{"compound": "gaseous V(OMe)⁺", "system": "quartet, cation of: methoxovanadium", "method": "ωB97X-D3(BJ)", "V–O distance [angstrom]": 1.698}
{"compound": "amorphous oxide of In and Ga in the atomic ratio 3:1", "system": "In atom (bonded to 5 O at 2.05 to 2.24 Å) (the lower in coupling of 2 such), defect-free, quenched sample 3", "method": "r2SCAN with semicore states", "remark": "such values missed their lab check, which had only other elements; a learned potential made the glass", "¹¹⁵In quadrupolar coupling constant C_Q [MHz]": 102}
{"compound": "wz-AlN:Mg,Ta with 8.33% Mg and 4.17% Ta as percentages of all cation sites", "system": "stress-free, one quasi-random Al42Mg4Ta2N48 cell", "method": "LDA", "remark": "the same calculation in r2SCAN+rVV10 missed its lab check", "k_t^2 [%]": 11.0}
{"compound": "monoclinic zirconium dioxide", "space_group": "#14", "system": "pair made of F at the O position and an O monovacancy (F_O–V_O), charge 0, spin 1/2, on the O site with 4 Zr at a mean 2.21 Å and the O site with 3 Zr at a mean 2.09 Å, about C1 symmetry, nucleus: Zr with 5 O at 2.11 to 2.23 Å and 1 F at 2.23 Å, with the most spin", "method": "PBEsol on HSE06 geometries", "remark": "hardly checked against measurements for such a metal; the orbital term is left out, and may be large; the isotropic part lacks core polarization", "anisotropic component (A∥ − A_iso)/2 of the ⁹¹Zr hyperfine tensor [MHz]": -9.73}
{"compound": "cobalt monosilicide (CoSi)", "space_group": "#198", "system": "interstitial Cl atom (Cl_i)", "method": "r2SCAN", "remark": "not checked against measurements; a host atom left its site as it relaxed; may not be converged with the cell's size", "formation energy above that of the most favorable Cl site, at the Co-rich extreme where the formation energy of a native defect falls to zero [eV]": 5.39, "formation energy above that of the most favorable Cl site, at the Si-rich extreme where the formation energy of a native defect falls to zero [eV]": 3.71, "formation energy above that of the most favorable Cl site, for chemical potentials at the middle of their allowed range [eV]": 4.55}
{"compound": "zinc-blende BP", "space_group": "F-43m", "system": "Si on B's site, charge +1, no free-carrier scattering, 1e20 defects/cm³", "method": "r2SCAN + T-matrix and Boltzmann transport", "remark": "this method missed its lab check on dopants that give free carriers", "lattice thermal conductivity reduction at 300 K [%]": 38, "increase in thermal resistivity at 300 K [m K/kW]": 1.3}
{"compound": "amorphous phase of In-Ga-Zn-O with 3:1:1 cation stoichiometry", "system": "Ga atom (with a share of the trapped electrons; neighbours O at 1.86, 1.93 and 1.95 Å; nearest metal In at 2.69 Å; 2.95 Å from the defect) at interstitial H (charge -1; as a hydroxyl; nearest metals In at 2.4 Å, In at 2.5 Å, In at 2.9 Å, Ga at 2.9 Å and Ga at 3.3 Å)", "method": "LAK ΔSCF on r2SCAN geometries", "remark": "not checked against measurements; a learned potential made the glass; metals trap two of the electrons, and in HSE06 such forms are almost never as stable as charge +1; without the cell's charged background, about 0.2 eV higher per unit of positive charge", "gallium 2p core-level binding energy minus its mean value in the film without defects [eV]": -0.28}
{"compound": "4H-silicon carbide", "system": "pair made of Mg at the Si position and a native C interstitial (Mg_Si–C_i), 4H polytype, charge -2, Cs symmetry, local vibrational mode: the 2nd highest of 3, mainly a stretch of Si-C", "method": "PBEsol at r2SCAN's lattice", "remark": "may lie within the host's longitudinal optical band", "harmonic wavenumber [cm-1]": 948}
{"compound": "W_3/ZnO(10-10) (wurtzite, bare surface)", "system": "lowest heaped or upright form", "method": "r2SCAN+rVV10", "smallest W-W separation within the cluster [angstrom]": 2.29, "nearest-neighbor distance to a surface O atom [angstrom]": 2.13, "net Bader charge of the cluster [e]": 1.55, "net Hirshfeld spin moment of the cluster [μ_B]": 0.3, "cluster–support adhesion energy, E_adh (gas-phase cluster fixed in the adsorbed geometry as reference, positive for binding) [eV]": 6.21}
{"compound": "reaction Ru(Me-amd)2(CO)2* → Ru(Me-amd)(CO)2* + Me-amd* on Ru/Si-terminated CsCl-type RuSi(110)", "system": "Me-amd: N,N'-dimethylacetamidinate", "method": "rev-vdW-DF2", "remark": "this method puts whole depositions too far uphill", "Δ_rE for separately adsorbed species [eV]": -2.96}
{"compound": "Si–N bond-breaking step in wet etching of silicon nitride by aqueous HF2⁻ (Si(NH2)-NH at one corner of a Si4(NH)6 cage cluster, H at the others)", "system": "3 further explicit waters, etchant at 1 mol/L, associative path", "method": "ωB97M-V/SMD//B3LYP-D4", "remark": "this method missed its lab check; ωB97M-V's Si-N barriers are far below those from measured etch rates", "ΔE‡_elec(gas) contribution to ΔG‡ (25 °C) [kJ/mol]": -23.2, "solvation contribution to the Gibbs free energy of activation (implicit solvent, 25 °C) [kJ/mol]": -18.6, "ΔZPE‡ at 25 °C [kJ/mol]": 22.1, "ΔH_therm contribution to ΔG‡(25 °C) [kJ/mol]": -2.0, "ΔG‡ − ΔH‡ at 25 °C (entropic term, −TΔS‡) [kJ/mol]": 60.3}
{"compound": "cubic yttria", "system": "N at the O position (N_O), charge 0, spin 1/2, about C1 symmetry, nucleus: O with 4 Y at 2.25 to 2.34 Å, 2.95 Å from the atom with the most spin", "method": "r2SCAN on HSE06 geometries", "¹⁷O quadrupolar coupling constant C_Q [MHz]": -0.66, "∫(ρ↑ − ρ↓) dV over the atom's Voronoi cell [electrons]": 0.019}
{"compound": "porous organosilicate glass (SiCOH) with two methyl groups to three Si (modelled as Si27C18O45H54)", "system": "reaction Si-O + H2 → Si-H + H-O of one molecule with one Si-O bond, at one 1.61 Å bond picked as typical, with the attacked Si bonded to 4 O, and the leaving O to 2 Si at an angle of 143° to the bond, with the molecule beside it, before it reacts", "method": "r2SCAN+rVV10", "remark": "the glass is a bond-switching model", "Si(attacked)–O(leaving) distance [angstrom]": 1.61, "Si–H attack distance (target atom to the attacking atom of the molecule) [angstrom]": 3.63, "distance between the molecule's attacking and transferred hydrogen atoms [angstrom]": 0.74, "O···H distance (leaving atom to transferred atom) [angstrom]": 2.87}
{"compound": "amorphous phase of In-Ga-Zn-O with 10:1:1 cation stoichiometry", "system": "O atom (bonded to 3 In and 1 Zn at 1.95 to 2.26 Å), defect-free, quenched sample 2", "method": "r2SCAN with semicore states", "remark": "such values missed their lab check; a learned potential made the glass", "NQCC C_Q for ¹⁷O [MHz]": -1.66}
{"compound": "O-MoOF3*-bearing amorphous SiO2 surface with 4.1 OH per nm², made by O-H* + MoOF4 → O-MoOF3* + HF", "system": "reaction MoOF3* + H2 → MoHF3(OH)*, 1.45 nm² cell", "method": "r2SCAN+rVV10", "remark": "not checked against measurements; one patch of a glass that a learned potential made; the slab has a lower form", "E_TS − E_IS, with the adsorbed state as initial state (IS) [eV]": 2.28, "energy of the transition state with respect to the separated reactants [eV]": 2.19, "reaction energy with the products still adsorbed, referenced to the separated reactants [eV]": 1.19}
{"compound": "HF/H3O⁺-mediated cleavage of the Zr–N bond in aqueous solution (oxidised zirconium nitride surface modelled as a Zr(OH)3-NH2 cluster)", "system": "3 further explicit waters, etchant at 1 mol/L, its parts already together, a path on which the metal first binds the new group", "method": "PBE0-D3(BJ)/SMD//B3LYP-D4", "remark": "this method missed its lab check; the change with temperature is unreliable; the metal has fewer neighbors than in many solids, so may react far more easily than its film; the metal may hold too few waters; ωB97M-V's barriers on metals are below measured ones", "per-bond log10 TST rate (rate in s⁻¹) for 1 M preassociated etchant at T = 80 °C": 5.4}
{"compound": "otherwise hydrogen-terminated Si(001) 2x1 surface", "system": "reaction SiH2Cl* + H* → SiH2* + HCl(g) (elimination from an adsorbed fragment; the group's Cl leaves with the other site's H) at the two atoms of one dimer (Ge-SiH2Cl and Ge-H), 2.36 nm² cell", "method": "r2SCAN+rVV10", "remark": "not checked against measurements; a lower path may exist; the path's product lies well above the lowest", "barrier for the back reaction of the adsorbed products [eV]": 0.26}
{"compound": "Co ad-cluster of 5 atoms on Ag(111)", "system": "lowest flat-lying form", "method": "r2SCAN+rVV10", "smallest Co-Co separation within the cluster [angstrom]": 2.34, "nearest-neighbor distance to a surface Ag atom [angstrom]": 2.58, "net Bader charge of the cluster [e]": 0.60, "net Hirshfeld spin moment of the cluster [μ_B]": 10.5, "cluster–support adhesion energy, E_adh (gas-phase cluster fixed in the adsorbed geometry as reference, positive for binding) [eV]": 6.76}
{"compound": "bare Mo(110) surface", "system": "ordered monolayer of the phosphonic acid C12H27O3P (R-PO(OH)2 → RPO3* + H2, R = dodecyl), 4.09 molecules per nm², 2 per cell", "method": "r2SCAN+rVV10 on rev-vdW-DF2 geometries", "remark": "not checked against measurements", "per-molecule reaction energy ΔE_r (from the uncoated surface and gaseous reactant, ΔE_r < 0 favorable) [eV]": -4.34, "WF of the uncoated surface [eV]": 4.77}
{"compound": "SiI2(CH3)2(ads) on Cu(111)", "method": "detailed balance with unit sticking on rev-vdW-DF2", "remark": "this method missed its lab check on binding energies", "lg(k_des/s⁻¹) at T = 200 °C": 9.4, "lg(k_des/s⁻¹) at T = 300 °C": 10.6, "lg(k_des/s⁻¹) at T = 400 °C": 11.4}
{"compound": "amorphous InGaZnO4 (a-InGaZnO4)", "system": "O atom (bonded to 3 In and 1 Zn; 3.36 Å from the defect) at interstitial H (charge +1; as a hydroxyl; nearest metals Ga at 2.4 Å, Ga at 2.6 Å, In at 2.7 Å, In at 2.8 Å and In at 2.8 Å)", "method": "r2SCAN", "remark": "not checked against measurements; a learned potential made the glass; without the cell's charged background, about 0.2 eV higher per unit of positive charge; with the core hole its sign may differ", "initial-state O 1s core-level binding energy shift relative to the O average in the defect-free film [eV]": 0.55, "initial-state O 1s core-level binding energy shift relative to the same atom in the defect-free structure [eV]": 0.36}
{"compound": "gas-phase dissociative electron attachment e⁻ + SnMe2F → SnMeF + CH3⁻", "method": "ωB97M-V//ωB97X-D3(BJ)", "remark": "not checked against measurements", "thermodynamic threshold energy at 0 K [eV]": 1.26}
{"compound": "Ru on Ni's site in amorphous Ni55W45", "system": "mean over sites", "method": "RPBE on r2SCAN geometries", "remark": "not checked against measurements; a learned potential made the glass", "energy of substitution with Ru and Ni chemical potentials taken from the bulk elements [eV]": 0.13}
{"compound": "isolated slab with 8 metal-atom layers built from bulk ferroelectric Pca21 Hf0.5Zr0.5O2 in the (100) orientation", "system": "polar axis c, Hf and Zr in alternate planes, in-plane lattice relaxed, with areas as cut, bare, faces named by its polarization as cut", "method": "HSE06 on r2SCAN+rVV10 geometries", "remark": "not checked against measurements", "energy of the uncleaved crystal above the bulk monoclinic phase (space group P21/c) [meV per cation]": 66.5}